DFT results

formula  space group  case  method  remark  result
monoclinic hafnium(IV) oxide  P2₁/c  C_{O}-Sn_{Hf}, on the O site with 4 Hf neighbours at a mean 2.20 Å, net spin 1 μB at charge -1 and 0 μB at charge -2  DD-r2SCAN  one charge is never the lowest (negative U); the host also self-traps holes; such values missed their lab check  FWHM at 0 K of the luminescence from hole capture by a centre of charge -2 0.51 eV
4H-SiC  P63mc  Re on Si's site, in its lowest form at each charge  DFT-r2SCAN  not checked against measurements  relaxation volume in charge state +1 with the Fermi level at the valence band maximum 6.2 Å^3; charge-state +1 relaxation volume, Fermi level pinned to the conduction band edge 6.6 Å^3; strain derivative of the defect formation energy, dE_f/dε, for biaxial tension in the (001) plane, q = +1, EF at the VBM -217 meV/%; strain sensitivity of the charged-state formation energy at the VBM, q = +1, uniaxial tensile stress along [100], signed per unit tensile strain -87 meV/%
cubic diamond (carbon)  -  Mg_{C}-Cᵢ, charge -1, spin 1/2, about Cs symmetry, nucleus: C with 4 C at 1.46 to 1.59 Å, 2.22 Å from the atom with the most spin, mean of 2 alike  r2SCAN on HSE06 geometries  in a test radical the isotropic part was over 25% off the all-electron value  carbon-13 contact hyperfine coupling 68.1 MHz; dipolar ¹³C hyperfine coupling constant T (A∥ = a_iso + 2T) 5.86 MHz
Ni  Fm-3m  interstitial P, ferromagnetic, under 1 bar of P2, if no compound forms  PBEsol on rescaled RPBE geometries  not checked against measurements  log10 of the equilibrium concentration of dissolved P in atoms per host atom at 100 °C -6.8; log10 of the equilibrium concentration of dissolved P in atoms per host atom at 400 °C -6.0; log10 of the equilibrium concentration of dissolved P in atoms per host atom at 800 °C -5.6
amorphous Ga2O3  -  nearest metal to an H on metal at an O vacancy holding two H (charge 0)  HSE06 ΔSCF on r2SCAN geometries  not checked against measurements; a learned potential made the glass  ΔEB(Ga 2p) relative to the Ga average in the defect-free film (mean of 16 sites where the atom is Ga) -0.08 eV; Ga 2p binding energy minus its mean value in the defect-free film (minimum over 16 Ga sites) -0.85 eV; Ga 2p core-level shift (CLS) from the mean Ga 2p BE of the defect-free film, maximum across the 16 sites that are Ga 0.61 eV; 1σ scatter in ΔEB(Ga 2p) over 16 sites where the atom is Ga 0.39 eV; Ga 2p XPS binding energy shift from the gallium average of the defect-free film, mean of the 7 sites coordinated to 3 O and 1 H -0.14 eV; Ga 2p XPS binding energy shift from the gallium average of the defect-free film, mean of the 7 sites coordinated to 4 O and 1 H -0.03 eV
a-SiO₂ (4.1 OH/nm²)  -  band of the symmetric C-H stretch of CH3 bonded to N (2 modes per cell) at the reacting site before the step (O)2Hf(NEtMe)2* + H2O → (O)2Hf(NEtMe)(OH)* + HNEtMe (earlier: Hf(NEtMe)4 binds at O-H and loses NEtMe as HNEtMe, then the grafted group loses NEtMe as HNEtMe to another O-H), 1.5 nm² cell  DFT-PBEsol  not checked against measurements; one small patch, and a learned potential made the glass; rough, from few k-points  IR band intensity per simulation cell (sum over both field directions parallel to the surface) 89 km/mol
gaseous Zn4(C5H9O)4(Et)4 in the saturated vapor over solid Zn4(C5H9O)4(Et)4 (C5H9O has SMILES [O-]CC1CCC1)  -  molecular crystal, space group I41/a, 2 formula units per primitive cell  rev-vdW-DF2  this method missed its lab check on differences between like compounds; melting and decomposition are ignored; this method overstates metal-organics' vapor pressures, on average over tenfold; this functional's sublimation energies depend on the pseudopotentials  vapor mole fraction yi at P_sat = 1 Torr 0.63
amorphous Na₂Si₂O₅ network  -  one H2 molecule, at one cell's bottleneck, in a ring of 2 Na, 3 Si and 5 O atoms, centred 2 Å from the nearest atom of the undisturbed glass, closest contact H to O 2.15 Å, at the transition state  r2SCAN+rVV10  a learned potential made the glass; a lower path may be missing  highest harmonic frequency of the guest (host atoms fixed) 4380 1/cm; harmonic vibrational frequency of the guest's 2nd highest mode with the glass atoms frozen 820 1/cm; 3rd highest harmonic frequency of the guest (host atoms fixed) 750 1/cm; 4th highest harmonic normal-mode frequency of the gas species with the glass network fixed 690 1/cm; 5th highest harmonic normal-mode frequency of the gas species with the glass network fixed 480 1/cm
ferroelectric LiTaO3  R3c  Ag on Li's site  r2SCAN with HSE06 band edges  a charge may not be stable; such peaks were too low in GaN  PL peak position for radiative electron capture by the +1 charge state 2.29 eV
W (wolfram)  Pm-3n  Pᵢ defect, most stable site, P next to 5 W, P taken from P2 gas  DFT-r2SCAN  not checked against measurements  dissolution energy neglecting zero-point vibrations 3.01 eV; solution energy E_sol including zero-point energy 3.08 eV
the aqueous cleavage of the Si-O bond of Si(OH)2F-OH by acid hydrolysis with H3O⁺  -  3 further explicit waters, etchant at 1 mol/L, associative path  r2SCAN-D4/SMD//B3LYP-D4  this method missed its lab check; probably too high, as the hydronium must stay beside the bond  ΔG(separated reactants → reactant complex) at 25 °C 23.7 kJ/mol; G(first intermediate, adduct) − G(separated reactants) at 25 °C 59.0 kJ/mol; ΔG(separated reactants → adduct Int2) at 25 °C 54.5 kJ/mol; relative Gibbs energy of intermediate 3 (adduct, 25 °C, separated reactants = 0) 58.1 kJ/mol; G_rel of the 4th TS (Si–O bond-breaking step, 25 °C, separated reactants as reference) 59.9 kJ/mol; Gibbs energy ΔG of the post-reactive complex relative to the reactants at infinite separation (25 °C) 21.3 kJ/mol
reaction Al(N(CH3)2)2(hfac)* → Al(N(CH3)2)(hfac)* + N(CH3)2* on Al/Cu-terminated η2-CuAl(001) (axes b < c < a)  -  hfac: hexafluoroacetylacetonate  rev-vdW-DF2  -  transition-state Al–N bond length for the bond being broken 2.62 Å; magnitude of the TS imaginary frequency with the slab atoms held fixed 92 1/cm; net Bader charge of the adsorbate at the transition state -1.91 e; ZPVE correction to the forward barrier height -0.01 eV
the reactant complex of the gas-phase reaction MoH2Cp2 + C6H5OH → MoH2(OC6H5)Cp + CpH  -  singlet; second reactant: a molecular model of a phenolic hydroxyl; surface modeled: an oxidised carbon mask, or a resist  ωB97X-D3(BJ)  -  d(H–C) for the bond formed by the reaction 2.70 Å; H–C Mayer BO (bond made in the reaction) 0.00
amorphous HfO2 on monolayer WS2  -  O vacancy (charge 0; 4.2 Å into the amorphous HfO2 from the interface; nearest its centre are Hf at 2.0 Å, O at 2.1 Å and Hf at 2.1 Å) in a stack  PBEsol on HSE06+D3(BJ) geometries  atoms' shifts narrowly missed their lab check; one small model of the interface  defect-induced initial-state O 1s binding-energy shift averaged over 2 atoms 3.0 Å from the defect center (lower-valued of 2 site types at that distance) -0.14 eV; defect-induced O 1s XPS binding energy shift in the initial-state approximation, averaged over the 2 atoms forming the higher-valued of 2 sets located 3.0 Å from the center of the defect 0.05 eV; defect-induced initial-state O 1s binding-energy shift averaged over 3 atoms 3.1 Å from the defect center 0.04 eV; change in initial-state Hf 4f binding energy caused by the defect at one atom 3.2 Å from its centre -0.29 eV; change in initial-state O 1s binding energy caused by the defect at one atom 3.3 Å from its centre -0.21 eV; change in initial-state Hf 4f binding energy caused by the defect at one atom 3.4 Å from its centre -0.11 eV
slab of Ge(111) whose top-layer atoms are each capped with one H  -  etch step (*Ge)SiI3 + HF(g) → *GeH + SiI3F(g) (HF breaking the last Si-Ge back bond), 1.25 nm² cell  HSE06-D3(BJ)//r2SCAN+rVV10  not checked against measurements  E_ads of the reactant (negative if bound) -0.21 eV; E_rxn (non-interacting products minus non-interacting reactants) -0.05 eV; final-state energy relative to the separated reactants (products still adsorbed) -0.60 eV; energy required to desorb the volatile reaction product 0.55 eV
a-InGaZnO₄ (6.9 OH/nm²)  -  band of the umbrella of CH3 bonded to C (one mode per cell) at the reacting site after the step O-H* + ZnEt2 → O-ZnEt* + C2H6, 1.2 nm² cell  DFT-PBEsol  not checked against measurements; one small patch, and a learned potential made the glass; the product may have lower forms; rough, from few k-points  IR band intensity per simulation cell (sum over both field directions parallel to the surface) 0.4 km/mol